Simulation summary

| Crystal | Case | Theory | Remark | Result |
|---|---|---|---|---|
| M-phase (P21/c) Hf0.5Zr0.5O2 (010) film with 6 layers of metal ions and vacuum on both sides | Hf/Zr alternating plane by plane, after adsorption of 1 H2O per side per 27 Å² cell | one-shot HSE06 on r2SCAN+rVV10 orbitals and geometries | the same calculation in r2SCAN+rVV10 missed its lab check | surface formation energy (mean of both faces, relative to the crystal and free H2O at 0 K) 0.64 J m-2; [E(slab + n H2O) − E(bare slab) − n E(H2O)]/n -1.183 eV |
| unsupported 7-cation-layer HfO2 (201) slab cleaved from the antipolar Pbca phase | indices based on a 10.0 × 5.2 × 5.0 Å unit cell, bare surfaces | r2SCAN+rVV10 | not checked against measurements | surface formation energy (mean of both faces) 1.97 J m-2; relative energy with the bulk monoclinic (P21/c) phase set to zero 674.8 meV per cation; E_rel of the parent crystal (reference: bulk monoclinic P21/c) 24.0 meV per cation; magnitude of the vacuum-level offset between the two faces 0.01 eV |
| freestanding (112)-oriented tetragonal ZrO2 (P42/nmc) thin film with a thickness of 8 cation layers | 1 adsorbed HF per face per 37 Å² surface unit cell, indices based on a 3.6 × 3.6 × 5.2 Å unit cell | PBEsol on r2SCAN+rVV10 geometries | not checked against measurements; it may have no barrier to the lower form; only metastable | surface formation energy (mean of both faces, relative to the crystal and free HF at 0 K) 0.43 J m-2; total energy referenced to the bulk monoclinic (P21/c) crystal and isolated HF molecules at T = 0 K 203.6 meV per cation; [E(slab + n HF) − E(bare slab) − n E(HF)]/n -2.671 eV |